Calculated properties

With transition-state theory with Eckart tunneling on PBE0-D3(BJ)//ωB97X-D3(BJ), we obtain for the protonolysis reaction RhCl3 + CH3C(O)OH → Rh(CH3C(O)O)Cl2 + HCl in the gas phase (remark: the same calculation in ωB97M-V missed its lab check on rates; a ground state's spin is unsure; needs a change of spin, so may be far slower; overstated, as the saddle lies below the reactants) a log10 of the rate constant in cm³ molecule⁻¹ s⁻¹ (100 °C, singlet path, high-pressure limit) of -10.9, a log10 of the rate constant in cm³ molecule⁻¹ s⁻¹ (200 °C, singlet path, high-pressure limit) of -11.8, a log10 of the rate constant in cm³ molecule⁻¹ s⁻¹ (300 °C, singlet path, high-pressure limit) of -12.3 and a log10 of the rate constant in cm³ molecule⁻¹ s⁻¹ (400 °C, singlet path, high-pressure limit) of -12.6.
With ωB97X-D3(BJ), we obtain for the B(CH3)3 + PH3 → CH3B(CH3)PH2 + CH4 TS (protolysis, gas phase) (via the spin-singlet route) a B-C distance (breaking bond) of 1.77 Å, a B-C Mayer bond order (breaking bond) of 0.76, a H-P distance (breaking bond) of 1.77 Å, a H-P Mayer bond order (breaking bond) of 0.38, a B-P distance (forming bond) of 2.09 Å and a B-P Mayer bond order (forming bond) of 0.71.
Calculations on a Co substitutional on Ti (Co(Ti)) in rutile TiO2 (charge -2, spin 3/2, about D2h symmetry, nucleus: Co with 6 O at 2.05 to 2.08 Å, part of the defect and with the most spin) with DFT-HSE06 yield a net spin on the atom (in its Voronoi cell) of 2.721 electrons, a net s spin on the atom (in its PAW sphere) of 0.006 electrons, a net p spin on the atom (in its PAW sphere) of 0.011 electrons and a net d spin on the atom (in its PAW sphere) of 2.696 electrons.
With DFT-r2SCAN, we obtain for a Cu substitutional on Si (Cu(Si)) in 3C-SiC (F-43m, #216) (N↑ − N↓ equivalent to 3 μB at q = 0 and 2 μB at q = -1) (remark: the spin is unsure; this method missed its lab check) a transition level above valence band (0/-1) of 1.08 eV and a transition level below conduction band (0/-1) of 0.64 eV.
With r²SCAN+rVV10, we obtain for a gain peak (mostly the symmetric N-H stretch of weakly hydrogen-bonded NH2 bonded to Si) in the infrared difference spectrum (after less before, reacting groups only, field normal to the surface, 20 cm-1 line width) of the step N-H* + Ru(EtCp)(dmpd) → N-Ru(EtCp)* + Hdmpd (dmpd = 2,4-dimethylpentadienyl) on β-Si3N4(0001) with 6.0 NH2/nm² and 6.0 NH/nm² (cell covering 1.5 square nanometres) (remark: not checked against measurements; the product may have lower forms) an infrared intensity gained (per cell, as that of one line of the same height) of 20 km/mol.
With r²SCAN+rVV10, we obtain for a surface Rh atom (bonded to 9 Rh, and to C of the adsorbate; 0.1 Å above the adsorbate-free surface's top heavy atom; one of 2 alike) beside the adsorbed product of the step Ni(CO)4 → Ni(CO)3* + CO* on clean Rh(111) (at a coverage of 1.01/nm²) (remark: the product may have lower forms) a shortest bond length Rh-Rh of 2.62 Å, a longest bond length Rh-Rh of 2.73 Å and a bond length Rh-C (to the adsorbate) of 2.06 Å.
Calculations on an O atom (bonded to 2 In and 2 Zn; 2.67 Å from the defect) at an O vacancy holding one H (charge -1; as H on metal; the missing O was bonded to 1 In and 3 Zn; nearest metals Zn at 1.7 Å, Zn at 1.9 Å, In at 2.1 Å, Zn at 2.6 Å and Zn at 2.9 Å) in amorphous ternary oxide containing indium and zinc in a mole ratio of 1 to 5 with DFT-r2SCAN (remark: such values missed their lab check; a learned potential made the glass; it may ionize in a larger cell; metals trap two of the electrons, and in HSE06 such forms are almost never as stable as charge +1) yield a quadrupole coupling C_Q of ¹⁷O of 3.33 MHz and a field-gradient asymmetry η of 0.76.
With DD-r²SCAN, we obtain for a Mg substitutional on Si paired with a H interstitial defect (Mg(Si)–H(i)) in α-quartz SiO2 (most stable configuration of each charge state) (remark: the supercell may bias an open shell's anisotropy; not checked against measurements) a slope of the formation energy with tensile biaxial strain in the (001) plane (charge 0) of -125 meV/%, a slope of the formation energy with tensile strain under uniaxial stress along [100] (charge 0, minimum over orientations) of -86 meV/% and a slope of the formation energy with tensile strain under uniaxial stress along [100] (charge 0, maximum over orientations) of -3 meV/%.
Calculations on a freestanding 1.18-nm-thick (111)-oriented thin film of Mo (Im-3m, #229) (13-atomic-layer slab, ordered Cl adsorption on the top side at a coverage of 5.8 × 10¹⁴ atoms/cm², conduction along [10-1] at 300 K) with PBEsol on rescaled r²SCAN geometries (remark: not checked against measurements) yield a ballistic conductance per width (Fermi level shifted by -0.2 eV) of 6.69 G₀/nm, a ballistic conductance per width (Fermi level shifted by -0.1 eV) of 6.29 G₀/nm, a ballistic conductance per width (Fermi level shifted by +0.1 eV) of 7.57 G₀/nm and a ballistic conductance per width (Fermi level shifted by +0.2 eV) of 5.01 G₀/nm.
Calculations on the gas-phase dissociative electron attachment e⁻ + PMe2(NEtMe) → PMe2⁻ + NEtMe with CCSD(T)//ωB97X-D3(BJ) (remark: not checked against measurements) yield a thermochemical threshold energy at 0 K of 2.36 eV.
Calculations on the reaction Zr(PEt3)* + 4 F* → Zr vacancy + ZrF4(PEt3)(g) at a top Zr atom (originally bonded to 6 F) on β-ZrF4(100) surface (simulation cell with a 1.54 nm² cross-section parallel to the surface) with r²SCAN+rVV10 (remark: not checked against measurements) yield a desorption energy of the etch product of 4.36 eV.
With PBEsol at r²SCAN's lattice, we obtain for C on O's site in HfO2 (Pca21) (charge -2, at a 4-fold site of O, C1 symmetry, local vibrational mode: the only one) (remark: its lab check passed, but had no case like this) a harmonic wavenumber of 847 cm-1.
With ωB97M-V/SMD//B3LYP-D4, we obtain for the intermediate on the aqueous Cl2 oxidation pathway for the Ga-P bond of the Ga(OH)2(H2O)-PH2 cluster representing GaP (3 further explicit waters, etchant at 1 mol/L, multistep oxidation; at this point: with the bond whole and no new group other than water on the metal after the oxidant has split) a Ga-P Wiberg bond order (bond to the leaving group) of 0.38, an intrinsic atomic orbital charge on the central Ga of 1.20 e and an intrinsic atomic orbital charge on the leaving P of 0.45 e.
Calculations on a-In-Ti-O (In:Ti = 5:1) containing an H_i defect (number of atoms: 155, sample index: 6) with r²SCAN + transition-state theory (remark: a learned potential made the glass; the activation energy is too high, to judge by measurements on In-Ga-Zn oxides) yield a log10 of the defect's diffusivity in cm²/s (charge +1, at 100 °C) of -19.5, a log10 of the defect's diffusivity in cm²/s (charge +1, at 200 °C) of -15.7, a log10 of the defect's diffusivity in cm²/s (charge +1, at 300 °C) of -13.3 and a log10 of the defect's diffusivity in cm²/s (charge +1, at 400 °C) of -11.6.
Calculations on a Mn interstitial defect (Mn(i)) in Ga7AlAs8 (F-43m, #216) (ordered alloy) with DFT-HSE06 (remark: a lower state may be missing; this method missed its lab check on levels) yield a zero phonon line (hole capture at charge +1) of 1.12 eV, a relaxation energy (hole capture at charge +1) of 0.55 eV, an emission peak if radiative (hole capture at charge +1) of 0.57 eV and an emission width at 300 K (hole capture at charge +1) of 0.41 eV.
Calculations on an Ir substitutional on Ga (Ir(Ga)) in β-Ga2O3 (C2/m, #12) (charge +2, spin 1, on the Ga site with 6 O at a mean 2.00 Å, about Cs symmetry, nucleus: Ga with 6 O at 1.90 to 2.21 Å, 3.17 Å from the atom with the most spin, mean of 2 alike) with DFT-HSE06 yield a quadrupole coupling eQVzz/h of ⁶⁹Ga of 14.2 MHz, a field-gradient asymmetry η of 0.74, a net spin on the atom (in its Voronoi cell) of 0.005 electrons, a net s spin on the atom (in its PAW sphere) of 0.002 electrons, a net p spin on the atom (in its PAW sphere) of 0.003 electrons and a net d spin on the atom (in its PAW sphere) of 0.001 electrons.
Calculations on the etch step Cl2(g) → Cl (on 1 In and 1 O) + Cl (on 2 In), with the surface's In-O parted (Cl2 breaking its Cl-Cl bond) on bare (111) surface of cubic bixbyite In2O3 (computational cell spanning 1.78 nm² in the surface plane) with rev-vdW-DF2//r²SCAN+rVV10 (remark: not checked against measurements; a barrierless path may exist; a lower path may exist) yield an activation barrier (from the adsorbed state) of 0.11 eV, a transition-state energy (relative to the separated reactants) of -0.47 eV, a reverse barrier of 0.68 eV and an overall barrier (largest rise from any state to a later one) of 0.11 eV.
Calculations on cyclo[C(CH2CH3)CH2CH2CH2CH] adsorbed on Ir(100) with detailed balance with unit sticking on optB88-vdW//rev-vdW-DF2 (remark: the same calculation in rev-vdW-DF2 missed its lab check on binding energies) yield a log10 of the desorption rate constant in s⁻¹ (200 °C) of -1.1, a log10 of the desorption rate constant in s⁻¹ (300 °C) of 2.3 and a log10 of the desorption rate constant in s⁻¹ (400 °C) of 4.7.
With RPBE//rev-vdW-DF2, we obtain for SiH3SiH2SiH2 adsorbed on Si-terminated CoSi2(111) precovered with 3.4 (EtCp) per nm² (1.49 nm² cell) (remark: the same calculation in rev-vdW-DF2 missed its lab check on clean surfaces; a pose with a barely broken bond is lower; an adsorbed state may be short-lived; the layer has a lower arrangement that the search missed; the clean surface was searched harder than the layer; the clean surface's cell may differ in width) a change in adsorption energy from the clean surface (positive if weaker) of 1.68 eV.
Calculations on the reaction Cr* + ZrCl4(g) → [1 Zr in Cr's place, with 1 Cl adsorbed]* + CrCl3(g) at a top Cr atom (originally bonded to 5 O) on clean Cr2O3(01-12) (simulation cell with a 1.32 nm² cross-section parallel to the surface) with r²SCAN+rVV10 (remark: not checked against measurements) yield a reaction energy of the conversion of -0.14 eV.
Calculations on magnesium and zirconium co-doped zinc blende Al0.75Sc0.25N, 2.08 at.% Mg and 2.08 at.% Zr on the cation sublattice (fully relaxed, single Al34Sc12ZrMgN48 SQS) with DFT (LDA) (remark: not checked against measurements) yield a lattice constant a of 4.476 Å.
Calculations on the reaction ZrI4(g) + 4 SiH2Cl2(g) → ZrSi2(s) + 2 SiI2(g) + 8 HCl(g) with rev-vdW-DF2 (remark: this method missed its lab check, putting depositions too far uphill) yield an electronic reaction energy of 8.82 eV, a reaction free energy with each gas at 1 bar (200 °C) of 5.51 eV, a reaction free energy with each gas at 1 bar (300 °C) of 4.87 eV and a reaction free energy with each gas at 1 bar (400 °C) of 4.23 eV.
Calculations on the gas-phase ion-pair formation e⁻ + SeH(NHtBu) → SeH⁻ + NHtBu⁺ (rearranged) + e⁻ with B2GP-PLYP-D3(BJ)//ωB97X-D3(BJ) (remark: not checked against measurements) yield a thermochemical threshold energy at 0 K of 5.07 eV.
With DFT-PBEsol, we obtain for the Ni–vacancy pair moving on the Ca sublattice in CaF2 (Fm-3m, #225) (path: the lowest for long-range travel, charge -2) (remark: not checked against measurements) a migration barrier of 1.42 eV.